Ti4MnFe [P4/mmm] by r²SCAN → number of electrons in occupied 3d states per Ti atom 2.9, E_F-referenced center of mass of the occupied Ti 3d partial DOS -1.73 eV, number of electrons in occupied 3d states per Mn atom 6.0, E_F-referenced center of mass of the occupied Mn 3d partial DOS -1.53 eV, number of electrons in occupied 3d states per Fe atom 6.9, E_F-referenced center of mass of the occupied Fe 3d partial DOS -2.10 eV
BaBe2(PO4)2 [P-3m1] by r2SCAN shifted to the HSE06 gap → n_o(589 nm) 1.59, refractive index along the c axis at 589 nm 1.61 [measured: BaBe2(PO4)2 (minjiangite, P6/mmm): refractive index 1.587 (single crystal, at 589 nm, in the basal plane), refractive index 1.602 (single crystal, at 589 nm, along c)]
Ti6CuGa2 [P-62m] by r²SCAN → formation energy per atom -0.3 eV per atom
C10H20I2N2O2Si2 [P21/c] by r2SCAN+rVV10 → average Bader charge of N -1.31 e, average Bader charge of H 0.06 e, average Bader charge of Si 2.88 e, average Bader charge of C -0.04 e, average Bader charge of O -1.34 e, average Bader charge of I -0.65 e
AuPu(PO4)2 [C2/m] by r²SCAN → shortest P–O distance 1.53 Å, shortest Au–O distance 1.93 Å, shortest Pu–O distance 2.21 Å
BaPdAuGaSn [P4/nmm] by r²SCAN → imaginary part of the interband dielectric function at 3 eV 6.1, imaginary part of the interband dielectric function at 5 eV 6.1
CaLaCuSi3 [Fmmm] by r²SCAN → wavelength at the reflectance minimum 470 nm, minimum reflectance of the dip 41 %
SrEuVO2Br2 [I4mm] by r2SCAN+U → Eu NQCC (absolute value) 198 MHz, highest nuclear quadrupole resonance frequency of europium 59.3 MHz, V_zz at the V nucleus 11.7 ×10²¹ V/m², η of the EFG at V 0.00, V NQCC (absolute value) 14.7 MHz, highest nuclear quadrupole resonance frequency of vanadium 3.15 MHz
BaCoZnP [P4/nmm] by r2SCAN+rVV10 → magnetisation μ_0M 0.067 T, electron spin polarisation at ε_F 24 %
Ti4VMn5 [P4/mmm] by r²SCAN → mean Ti Bader volume 10.5 Å3, mean V Bader volume 11.7 Å3, mean Mn Bader volume 16.6 Å3
Mn13FeSi2O22 [P-3m1] by r2SCAN+U → Fe atomic magnetic moment μ(Fe) -4.01 μ_B
Zr12In3Bi [Pmmm] by r²SCAN → V_zz at the Bi nucleus 2.32 ×10²¹ V/m², η of the EFG at Bi 0.59, Bi NQCC (absolute value) 23.7 MHz, highest nuclear quadrupole resonance frequency of bismuth 3.83 MHz
V6Cr2Al [C2/m] by r²SCAN → V_zz at the Cr nucleus 2.56 ×10²¹ V/m², η of the EFG at Cr 0.78, Cr NQCC (absolute value) 9.30 MHz, highest nuclear quadrupole resonance frequency of chromium 5.10 MHz, V_zz at the Al nucleus 0.48 ×10²¹ V/m², η of the EFG at Al 0.08
ZrNiC [P-62m] by r²SCAN → formation energy per atom -0.3 eV per atom
Np2VCl8 [C2/m] by r2SCAN+U+rVV10 → electron effective mass m* (in-plane) 30 m_e, electron effective mass m_n* (density of states) 20 m_e, conduction-band effective DOS at 300 K 2.2e+21 cm⁻³, gap to the next-higher conduction band in the same spin channel 0.00 eV, exchange splitting between the conduction band minima of the two spin channels 0.77 eV, m_h* 8.3 m_e
Zr2MnZn3 [R-3m] by r²SCAN → resistivity–mean free path product along the worst axis 32.0 ×10⁻¹⁶ Ω m²
RbNpH2Cl8 [P-1] by r2SCAN+rVV10 → formation energy per atom -1.5 eV per atom
Sr2NiPd4Ge3 [P-4m2] by r²SCAN → volume dependence of the magnetic moment, ∂ln m/∂ln V 4.44, bulk modulus −V(∂P/∂V) 94.1 GPa
Ce5PrN6 [C2/m] by r²SCAN → density of electronic states at ε_F 0.88 per eV per atom
V2W3Mo2 [C2/m] by r²SCAN → V_zz at the V nucleus -0.20 ×10²¹ V/m², η of the EFG at V 0.56, V NQCC (absolute value) 0.250 MHz, highest nuclear quadrupole resonance frequency of vanadium 0.052 MHz, V_zz at the Mo nucleus 1.72 ×10²¹ V/m², η of the EFG at Mo 0.98
Au2ZnSb [C2/m] by r²SCAN → hyperbolic bandwidth 0.00 eV, interband ε_2 averaged over 800–2500 nm 54
Ag2Ni2AsO6 [C2/m] by r2SCAN+U → magnetisation μ_0M 0.26 T, electron spin polarisation at ε_F 100 %
Cs2TeF6 [P63mc] by r²SCAN → average Bader charge of Cs 0.94 e, average Bader charge of Te 2.73 e, average Bader charge of F -0.77 e
Ag3Sb4F24 [I-43d] by r²SCAN → magnetisation μ_0M 0.025 T, electron spin polarisation at ε_F -100 %
CsLaCuO3 [C2/m] by r2SCAN shifted to the HSE06 gap → refractive index along the c axis at 589 nm 1.91, RI (589 nm, ⊥ bc plane) 2.06, refractive index at 589 nm for light polarized along b 2.77
Sc4Zr2C3S3 [C2/c] by r²SCAN → formation energy per atom -1.6 eV per atom
Ca2LuNbO6 [P21/c] by r²SCAN → number of electrons in occupied 5d states per Lu atom 1.3, Lu 5d-band center vs. VBM (occupied states) -2.50 eV, number of electrons in occupied 4f states per Lu atom 14, Lu 4f-band center vs. VBM (occupied states) -1.26 eV, number of electrons in occupied 4d states per Nb atom 2.5, Nb 4d-band center vs. VBM (occupied states) -3.45 eV
PdPtZn2 [P4/mmm] by r²SCAN → density of electronic states at ε_F 0.19 per eV per atom
Ni2PdAl2 [P4/mbm] by r²SCAN → imaginary part of the interband dielectric function at 3 eV 11, imaginary part of the interband dielectric function at 5 eV 8.7
Ca3Zn3Al [C2/m] by r²SCAN → spectral reflectance R(λ) at 450 nm 58 %, spectral reflectance R(λ) at 550 nm 64 %, spectral reflectance R(λ) at 633 nm 68 %, spectral reflectance R(λ) at 650 nm 68 %
olivine cobalt(III) phosphate by r2SCAN+U → V_zz at the Co nucleus 11.6 ×10²¹ V/m², η of the EFG at Co 0.17, Co NQCC (absolute value) 118 MHz, highest nuclear quadrupole resonance frequency of cobalt 25.2 MHz, V_zz at the P nucleus -0.90 ×10²¹ V/m², η of the EFG at P 0.36
RbLiNpBr5 [C2/c] by r2SCAN+rVV10 → unsigned on-site spin magnetic moment (Np, w/ SOC) 3.63 μ_B